Computed values

## LaGdO2 (R-3m), (10-17) surface
r2SCAN results
work function φ: 2.6 eV

## TlNi<sub>3</sub>S<sub>3</sub>(13-40) surface (P6<sub>3</sub>/m), NM calculation
r2SCAN results
work function φ: 4.3 eV

## Ca<sub>3</sub>Al<sub>2</sub>Ge<sub>3</sub>(100) surface (Pnma)
r2SCAN results
work function φ: 3.1 eV

## Nb<sub>6</sub>InBi(111) surface (Pm-3)
r2SCAN results
work function φ: 3.8 eV

## FeNiPt<sub>2</sub>(111) surface (P4/mmm)
r2SCAN results
work function φ: 5.2 eV

## BaSb<sub>2</sub>(001) surface (P2<sub>1</sub>/m)
r2SCAN+rVV10 results
work function φ: 3.4 eV

## Th<sub>2</sub>Cu<sub>2</sub>Sn(010) surface (Cmmm)
r2SCAN results
work function φ: 4.2 eV

## Ta<sub>4</sub>GaB(332) surface (P4/mcc)
r2SCAN results
work function φ: 4.4 eV

## Ca<sub>5</sub>Si<sub>3</sub>(001) surface (I4/mcm)
r2SCAN results
work function φ: 3.9 eV

## ThCr2Si2-type LaCo2Si2 (I4/mmm), (105) surface
r2SCAN results
work function φ: 3.2 eV

## Li<sub>2</sub>AgSn<sub>2</sub>(103) surface (I4<sub>1</sub>/amd)
r2SCAN results
work function φ: 3.8 eV

## PtAu2Sn4 (C2/m), (10-1) surface
RPBE results
work function φ: 4.1 eV

## Hf3Ni2Si3 (Cmcm), (131) surface, no spin
LDA results
work function φ: 4.6 eV

## Ni<sub>5</sub>Cu<sub>6</sub>(20-1) surface (C2/m)
r2SCAN results
work function φ: 4.5 eV

## Fe<sub>5</sub>Co<sub>4</sub>Ge(20-1) surface (C2/m)
r2SCAN results
work function φ: 4.3 eV

## Y<sub>3</sub>CuGe<sub>3</sub>(20-1) surface (C2/m)
r2SCAN results
work function φ: 2.8 eV